Calculated properties

DFT-LDA run on Y,Ga-codoped m-ZrO2 (P21/c), 3.12% Y and 3.12% Ga per cation site, compensating V_O on 1.56% of O sites, zero pressure, one Zr30YGaO63 SQS (remark: not checked against measurements) finished: one third of the trace of the optical dielectric tensor = 5.21
PBE0-D3(BJ) run on gas-phase reaction SnMe3(NHMe) → SnHMe3 + HN=CH2 (remark: not checked against measurements) finished: enthalpy of activation at 298 K (one step) = 246.8 kJ/mol, one-step entropy change on activation at 298 K and 1 bar = -19 J/(mol K)
B2GP-PLYP-D3(BJ)//ωB97X-D3(BJ) run on the gas-phase dissociative ionization e⁻ + SOBr2 → SBr2 + O⁺ + 2 e⁻ (remark: not checked against measurements) finished: thermodynamic threshold (T = 0 K) = 17.81 eV
PW6B95-D3(BJ)//ωB97X-D3(BJ) run on reactant complex of the gas-phase reaction HfCpCl3 + Si(OH)(OSiH3)3 → Hf(OSi(OSiH3)3)Cl3 + CpH, singlet; second reactant: a molecular model of a lone silanol; surface modeled: silica (remark: not checked against measurements) finished: enthalpy relative to the separated reactants at 298 K = -67.8 kJ/mol
HSE06 hybrid DFT run on zinc blende AlP, Ti atom occupying an Al lattice site, charge state +1 finished: Ti self-force constant (same in all directions) = 13.8 eV/Å²
CCSD(T)//PBE0-D3(BJ) run on gas-phase reaction GeH3(NiPr2) → GeH3 + NiPr2 (remark: not checked against measurements) finished: bond-breaking enthalpy at 298 K = 291.5 kJ/mol
ωB97M-V/SMD//B3LYP-D4 with 12 explicit outer waters run on aqueous half-reaction [V(H2O)6]³⁺ + e⁻ ⇌ [V(H2O)6]²⁺ (remark: the method's mean absolute error on like measurements is 0.19 V) finished: standard reduction potential vs. SHE = -0.19 V
RPBE on rescaled r2SCAN geometries run on Ag in Fm-3m, freestanding 2.37 nm thick membrane with (111) surface orientation, made, conduction along [10-1] at 300 K, 10 atomic planes thick (remark: not checked against measurements) finished: width-normalized ballistic conductance at ΔEF = -0.2 eV = 26.0 G₀/nm, width-normalized ballistic conductance at ΔEF = -0.1 eV = 26.4 G₀/nm, width-normalized ballistic conductance at ΔEF = +0.1 eV = 27.0 G₀/nm, width-normalized ballistic conductance at ΔEF = +0.2 eV = 27.4 G₀/nm
r2SCAN meta-GGA run on In-substituted Ga0.75Sc0.25N in the zinc blende structure, with an In cation site fraction of 8.33%, zero pressure, one Ga32Sc12In4N48 SQS (remark: not checked against measurements) finished: total energy difference with respect to the wurtzite phase = 52.9 meV per formula unit
HSE06 hybrid DFT run on α-quartz SiO2, N–F defect pair (N_O–F_i), charge +1, spin 1/2, about C1 symmetry, nucleus: N with 1 F at 1.33 Å and 2 Si at 1.84 to 1.85 Å, part of the defect and with the most spin (remark: the sign means little, as η is near 1) finished: ¹⁴N NQCC = 6.08 MHz, ηQ = 0.94
PBEsol with a finer k-mesh on r2SCAN+rVV10 geometries run on wurtzite AlN(0001) capacitor with short-circuited W(111) electrodes, single-domain film of 8 cation layers, sharp interfaces, bcc W electrodes strained to the film lattice (remark: the same calculation in HSE06 missed its lab check) finished: electron Schottky barrier height with polarization pointing away from the interface = 2.30 eV, EC − EF at the interface that the polarisation points towards = 2.09 eV, Φp (P pointing away from the interface) = 1.92 eV, hole barrier Φh at the interface with positive bound polarization charge = 2.13 eV
rev-vdW-DF2 run on the reaction SiFN(CH3)2* → SiN(CH3)2* + F* on Si-terminated CoSi2(111) (remark: this method missed its lab check) finished: barrier height from the adsorbed reactant to the transition state = 0.85 eV
r2SCAN meta-GGA run on V_O with SH added, near the amorphous Al2O3/amorphous InGaZnO4 interface, z = 0.6 Å into amorphous Al2O3, with z = 0 at interface 1 (remark: one site in one model; a lower structure may be missing; the passivant doesn't stay bonded at the defect; includes a wider rearrangement of the stack; an unsure charge correction; not checked against measurements) finished: binding energy relative to an isolated SH radical (positive if bound) with the Fermi level at the valence band maximum of amorphous InGaZnO4 = 1.12 eV
r2SCAN+rVV10 run on AlCl3 on bare tetragonal rutile GeO2(110), coverage 0.93 × 10¹⁴ cm⁻², molecular state finished: min. d(Cl–Ge), adsorbate Cl to surface Ge = 2.35 angstrom, min. d(Al–O), adsorbate Al to surface O = 1.94 angstrom, largest change in Al–Cl bond distance upon adsorption = 0.308 angstrom
ωB97M-V/C-PCM//B3LYP-D4 run on NH4⁺-assisted cleavage by F⁻ of the Ge–Si bond in a Ge(SiH3)(OH)2-SiH3 cluster representing SiGe in water, microsolvated by 3 additional H2O, c(preassociated etchant) = 1 mol/L, associative path (remark: this method missed its lab check; the change with temperature is unreliable; ωB97M-V's barriers for Ge and SiGe are far above those from measured etch rates) finished: log10 k (Eyring, per bond, k in s⁻¹, 80 °C, 1 M preassociated etchant) = -7.9
HSE06-D3//r2SCAN+rVV10 run on SiH2Cl2 on wurtzite ZnO(0001) hydroxylated with 5.6 bridging OH per square nanometre, coverage 0.92 per nm², reacted: split into SiH2Cl (on O) and Cl (on Zn), 1 Si-Cl bond opened (remark: not checked against measurements; the slab has an unscreened polarization field; other products may be lower) finished: reactive adsorption energy from the gas (negative if exothermic) = -3.46 eV
binary-encounter-Bethe (BEB) theory on Hartree-Fock orbitals with an ωB97M-V threshold run on gaseous TaF5(SMe2), name: (dimethyl sulfide)pentafluorotantalum (remark: not checked against measurements; Hartree-Fock's electronic state may differ from DFT's) finished: rate coefficient for ionization by electron impact (Maxwell–Boltzmann distribution, k_BT_e = 2 eV) = 1.2e-16 m³/s, rate coefficient for ionization by electron impact (Maxwell–Boltzmann distribution, k_BT_e = 3 eV) = 1.2e-15 m³/s, rate coefficient for ionization by electron impact (Maxwell–Boltzmann distribution, k_BT_e = 5 eV) = 1.1e-14 m³/s, rate coefficient for ionization by electron impact (Maxwell–Boltzmann distribution, k_BT_e = 10 eV) = 7.4e-14 m³/s
PBEsol at r2SCAN's lattice run on HfO2 in Pca2_1, Al–Si defect pair (Al_Hf–Si_Hf), charge -3, C1 symmetry, local vibrational mode: the highest of 2, mainly a stretch of O-Si (remark: its lab check passed, but had no case like this) finished: harmonic wavenumber = 806 cm^-1
B2GP-PLYP-D3(BJ)//ωB97X-D3(BJ) run on gas-phase ion-pair formation e⁻ + SnH3(vinyl) → SnH3⁻ + C2H3⁺ + e⁻ (remark: not checked against measurements) finished: thermodynamic threshold (T = 0 K) = 10.00 eV
detailed balance with unit sticking on r2SCAN+rVV10//rev-vdW-DF2 run on C2H6 surface species on a Mo5Si3(110) slab with silicon termination (remark: the same calculation in rev-vdW-DF2 missed its lab check on binding energies) finished: log10 of the desorption rate constant in s⁻¹ at 200 °C = 11.3, log10 of the desorption rate constant in s⁻¹ at 300 °C = 11.6, log10 of the desorption rate constant in s⁻¹ at 400 °C = 11.8
r2SCAN+rVV10 run on CpH adsorbed on Ru(0001), with a full layer of H in fcc hollows, coverage 0.99 per nm², intact finished: E_def,surf = 0.00 eV, ΔE_def of the adsorbate = 0.00 eV, E_int between the deformed adsorbate and surface = -0.53 eV, dispersion component of the adsorption energy from the nonlocal correlation functional = -0.37 eV
CCSD(T)//PBE0-D3(BJ) run on gas-phase reaction dmbd → CH3C(CH2)C(CH2)CH2 + H, dmbd: 2,3-dimethylbutadiene (remark: not checked against measurements) finished: 298 K enthalpy of reaction = 379.4 kJ/mol
DFT-LDA run on wurtzite GaN co-doped with Ca (8.33% of cation sites) and Si (8.33% of cation sites), (0001) film, in-plane biaxial strain +2%, a single quasi-random Ga40Ca4Si4N48 configuration (remark: the same calculation in r2SCAN+rVV10 missed its lab check) finished: high-frequency dielectric constant perpendicular to the c axis = 5.85, εzz^∞ (z ∥ c) = 5.89
PBE0-D3(BJ)//ωB97X-D3(BJ) run on the product complex of the gas-phase reaction Si(CH3)3(NHSi(CH3)3) + HOSiH2OSiH2OH → Si(CH3)3(OSiH2OSiH2OH) + Si(CH3)3(NH2), singlet; path: proton relay through the neighboring OH; second reactant: a molecular model of a pair of neighbouring silanols; surface modeled: silica (remark: not checked against measurements) finished: enthalpy relative to the separated reactants at 298 K = -106.2 kJ/mol
r2SCAN meta-GGA run on bromellite (BeO), interstitial Cl, at the global minimum of its migration energy profile (remark: a rival form or path lies close; not checked against measurements) finished: lowest principal value of the force dipole tensor at defect charge q = -1, Fermi level at the top of the valence band (positive when it dilates the crystal) = 34.0 eV, middle eigenvalue of the elastic dipole tensor, charge state -1, EF at the valence band maximum (positive for lattice expansion) = 36.2 eV, P1 in the -1 charge state for EF = Ev (elastic dipole principal values ordered P1 ≥ P2 ≥ P3, positive for dilatation of the crystal) = 46.8 eV
r2SCAN+rVV10 run on m-ZrO2 (011) slab in vacuum (P21/c, 8 cation layers), 1 O replaced by NH on each surface per 38 Å² cell (remark: not checked against measurements) finished: distance between cation planes 1 and 2, counting inward from the surface (average of top and bottom faces) = 1.324 angstrom, distance between cation planes 2 and 3, counting inward from the surface (average of top and bottom faces) = 2.244 angstrom, distance between cation planes 3 and 4, counting inward from the surface (average of top and bottom faces) = 1.510 angstrom, distance between cation planes 4 and 5, counting inward from the surface (average of top and bottom faces) = 2.173 angstrom
r2SCAN meta-GGA run on a-InGaZnO (In:Ga:Zn = 1:3:2), Zn atom (bonded to 4 O; 3.67 Å from the defect) at an O vacancy holding one H (charge -1; as H on metal; the missing O was bonded to 1 In and 2 Ga; nearest metals Ga at 1.5 Å, Ga at 1.7 Å, In at 2.7 Å, Zn at 3.1 Å and In at 3.5 Å) (remark: not checked against measurements; a learned potential made the glass; metals trap two of the electrons, and in HSE06 such forms are almost never as stable as charge +1; without the cell's charged background, about 0.2 eV higher per unit of positive charge; with the core hole its sign may differ) finished: initial-state Zn 1s core-level binding energy shift relative to the Zn average in the defect-free film = 0.00 eV, initial-state contribution to the Zn 1s binding energy shift, referenced to the same atom with no defect present = 0.06 eV
r2SCAN+rVV10 run on amorphous-phase Ta2O5, one Ar atom, most stable location in one simulation box, center-to-nearest-atom distance in undisturbed glass: 2.35 Å, shortest contact: Ar···O 2.63 Å (remark: not checked against measurements; a learned potential made the glass) finished: dissolution energy (referenced to the free gas, negative if favorable) = 0.64 eV, zero-point energy correction to the solution energy = 0.03 eV
rev-vdW-DF2 run on Si in place of one Ru atom 2.2 Å below the Ru/Si-terminated CsCl-type RuSi(110) surface (remark: this method missed its lab check on pure metals; metastable, as a structure with a displaced host atom lies lower) finished: formation energy of substitutional Si on the Ru site (referenced to the elemental solids) = 2.46 eV, segregation energy relative to the equivalent site 4.2 Å below the surface (negative if this site is favored) = -0.92 eV
r2SCAN meta-GGA run on a-InGaZnO (In:Ga:Zn = 2:1:3), O atom (neighbours Ga at 1.86 Å (which has 3 O), Zn at 1.97 Å (4 O), In at 2.15 Å (5 O); 2.86 Å from the defect) at an O vacancy (charge +1; the missing O was bonded to 1 Ga and 2 Zn; nearest metals Ga at 1.7 Å, Zn at 2.0 Å, Zn at 2.1 Å, Zn at 3.0 Å and Ga at 3.5 Å) (remark: a learned potential made the glass; this form is never the stable one in HSE06) finished: site-projected s spin magnetisation (PAW sphere) = 0.004 electrons, np↑ − np↓ within the atomic PAW sphere = 0.050 electrons
ωB97X-D3(BJ) run on the reactant complex of the gas-phase protolysis Rh(acac)3 + CH3OH → Rh(CH3O)(acac)2 + Hacac, singlet; Hacac: acetylacetone (enol), acac: acetylacetonate finished: Rh-O internuclear distance for the bond broken in going from reactants to products = 2.00 angstrom, Mayer bond order for the rhodium–oxygen bond that undergoes cleavage in the reaction = 1.04, H-O internuclear distance for the bond broken in going from reactants to products = 0.97 angstrom, Mayer bond order for the hydrogen–oxygen bond that undergoes cleavage in the reaction = 0.94, Rh–O distance (bond formed in the reaction) = 4.09 angstrom, Rh-O Mayer bond order (bond formed by the reaction) = 0.00
HSE06 on r2SCAN+rVV10 geometries run on monolayer NbOI2 in the NbOI2-type structure, +2% equibiaxial strain, relaxation seeded with a polar structure (remark: not checked against measurements) finished: calculated band gap Eg = 1.92 eV